DFT results

r2SCAN-L predicts that SrCa$_{2}$PbTeSe$_{3}$ in Pm has an energy of mixing from SrCa2PbTe4 and SrCa2PbSe4 in the P2/m structure of 22.33 meV/atom.
r2SCAN-L predicts that SrCa2PbTe2Se2 in P2/m has an energy of mixing from SrCa2PbTe4 and SrCa2PbSe4 in the P2/m structure of 50.20 meV/atom.